Computed values

TiN(100) (clean surface), reaction [C2H3O2]* + Ru(EtCp)(NC4H4) → EtCp* + [C2H3O2]Ru(NC4H4)* (Ru(EtCp)(NC4H4) = (ethylcyclopentadienyl)(pyrrolyl)ruthenium) at a full inhibitor layer of acetic acid (bound by AcOH → C2H3O2* + ½ H2; 5.6 per nm²), 1.78 nm² cell, gas at 10 Pa by transition-state theory on optB88-vdW//r²SCAN+rVV10 (remark: not checked against measurements; from a constrained structure, not a true saddle; its electronic state is in doubt; the final products' energy is unknown; with estimated vibrations) → log10 of the site-normalised net rate (s⁻¹) at 150 °C, parallel reactions not considered -54.0, log10 of the site-normalised net rate (s⁻¹) at 250 °C, parallel reactions not considered -43.9, log10 of the site-normalised net rate (s⁻¹) at 350 °C, parallel reactions not considered -37.0
a-HfO2 (6.7 OH/nm²), reaction O-H* + HfCpCl3 → O-HfCl3* + CpH (HfCpCl3 = trichloro(cyclopentadienyl)hafnium) at a full inhibitor layer of acetylacetone (enol) (bound by Hacac + OH* → C5H7O2* + H2O; 3.3 per nm²), 1.19 nm² cell, gas at 10 Pa by transition-state theory on ωB97M-V//r²SCAN+rVV10 (remark: not checked against measurements; a surface atom is drawn up, over an unknown barrier; an unconfirmed saddle; one patch of a glass that a learned potential made; with estimated vibrations) → log10 of the site-normalised net rate (s⁻¹) at 150 °C, parallel reactions not considered -21.8, log10 of the site-normalised net rate (s⁻¹) at 250 °C, parallel reactions not considered -18.0, log10 of the site-normalised net rate (s⁻¹) at 350 °C, parallel reactions not considered -15.4